Calculated properties

r2SCAN meta-GGA predicts that RbLaF₄ (space group Pnma) has a m_h* along b of 11 mₑ, a m_h* (∥ a) of 16 mₑ and a hole mass parallel to the c-axis of 34 mₑ.